B2GP-PLYP-D3(BJ)//ωB97X-D3(BJ) predicts that the removal of OH from gaseous RuO2(OH)2 to leave RuO2(OH) (remark: not checked against measurements) has a bond dissociation energy at 0 K of 2.94 eV. PBE0-D3(BJ)//ωB97X-D3(BJ) predicts that Br atom loss from gaseous GeFBr to form GeF (remark: not checked against measurements) has a bond dissociation energy at 0 K of 3.64 eV. r2SCAN-D4//ωB97X-D3(BJ) predicts that the gas-phase dissociation IrCp(CO)(py) → IrCp(CO) + pyridine (py: pyridine) (remark: not checked against measurements; a ground state's spin is unsure) has a bond dissociation energy at 0 K of 1.85 eV. PBE0-D3(BJ)//ωB97X-D3(BJ) gives Cl atom loss from gaseous MoOCl(OH) to form MoO(OH) (remark: not checked against measurements) a bond dissociation energy at 0 K of 4.29 eV. CCSD(T)//ωB97X-D3(BJ) gives H atom loss from gaseous SiH2(NSi2H6) to form SiH(NSi2H6) (remark: not checked against measurements) a bond dissociation energy at 0 K of 2.30 eV. ωB97M-V//ωB97X-D3(BJ) predicts that the gas-phase dissociation Sn(tBu)(NMe2)3 → Sn(tBu)(NMe2)2 + NMe2 (remark: not checked against measurements) has a bond dissociation energy at 0 K of 2.49 eV. B2GP-PLYP-D3(BJ)//ωB97X-D3(BJ) gives the gas-phase dissociation dmp → (CH3)2NCH2CH2 + CH2 (parent molecule: 3-dimethylaminopropyl radical) (remark: not checked against measurements) a bond dissociation energy at 0 K of 4.13 eV. PBE0-D3(BJ)//ωB97X-D3(BJ) gives the gas-phase dissociation Ru(MeCp)(NH2) → Ru(NH2) + MeCp (remark: not checked against measurements) a bond dissociation energy at 0 K of 4.33 eV. B2GP-PLYP-D3(BJ)//ωB97X-D3(BJ) gives H atom loss from gaseous PtH2 to form PtH (remark: not checked against measurements; includes a large, rough spin-orbit shift) a bond dissociation energy at 0 K of 2.99 eV. B2GP-PLYP-D3(BJ)//ωB97X-D3(BJ) predicts that the gas-phase dissociation GaMe(OiPr) → Ga(OiPr) + CH3 (remark: not checked against measurements) has a bond dissociation energy at 0 K of 0.84 eV. r2SCAN-D4//ωB97X-D3(BJ) predicts that the gas-phase dissociation HfCl3(Me-amd) → HfCl2(Me-amd) + Cl (Me-amd: N,N'-dimethylacetamidinato) (remark: not checked against measurements) has a bond dissociation energy at 0 K of 5.19 eV. PBE0-D3(BJ)//ωB97X-D3(BJ) gives the gas-phase dissociation IrCp(PMe3) → IrCp + PMe3 (remark: not checked against measurements) a bond dissociation energy at 0 K of 3.00 eV. B2GP-PLYP-D3(BJ)//ωB97X-D3(BJ) gives the gas-phase dissociation MoO2Cl(OiPr) → MoO2Cl + OiPr (remark: not checked against measurements) a bond dissociation energy at 0 K of 4.53 eV. r2SCAN-D4//ωB97X-D3(BJ) gives the gas-phase dissociation TiCp(NH2) → TiCp + NH2 (remark: not checked against measurements; a ground state's spin is unsure) a bond dissociation energy at 0 K of 4.16 eV. PBE0-D3(BJ)//ωB97X-D3(BJ) gives the gas-phase dissociation AlMe2(SH) → AlMe(SH) + CH3 (remark: not checked against measurements) a bond dissociation energy at 0 K of 3.36 eV. ωB97M-V//ωB97X-D3(BJ) gives the gas-phase dissociation MoCp2F2 → MoCp2F + F (remark: not checked against measurements) a bond dissociation energy at 0 K of 3.89 eV.